Simulation summary

crystal  symmetry  method  remark  result
I41/amd Mg2NF(101) on P213 ZrOS(110), fit 2  -  r²SCAN+rVV10  -  ideal work of separation 1.23 J/m²; minimum interfacial distance 2.04 Å; interfacial dipole shift -1.72 eV
Sr3Mn on amorphous HfO2  -  r2SCAN  a learned potential made the glass  work function of the separated electrode 2.68 eV
TaB2/Si(001) contact  -  r²SCAN with HSE06 band edges  this method failed a lab check: a barrier's change between two nitrides or other such compounds on Si or Ge  electron Schottky barrier 0.445 eV; hole Schottky barrier 0.674 eV
InSe(0001) [P63/mmc]/Ag3AsS3(11-20) heterostructure  -  r²SCAN+rVV10 with HSE06 band edges  -  valence band offset of InSe with respect to Ag3AsS3 -0.856 eV; conduction band offset of InSe with respect to Ag3AsS3 -1.51 eV
Pd on Si(111)  -  r2SCAN  -  interfacial energy -4.49 J/m²
MnTiO3(0001)/BaMg2Bi2(0001) heterostructure  -  r²SCAN+rVV10 with HSE06 band edges  -  valence band offset of MnTiO3 with respect to BaMg2Bi2 -3.03 eV; conduction band offset of MnTiO3 with respect to BaMg2Bi2 -0.246 eV
Zr2Al  I4/mcm  r2SCAN  -  compression modulus 104 GPa
hexagonal CdSe(11-20) on BaGeF6(10-10)  -  r²SCAN+rVV10  -  ideal work of separation 0.327 J/m²; minimum interfacial distance 2.53 Å; interfacial dipole shift 0.232 eV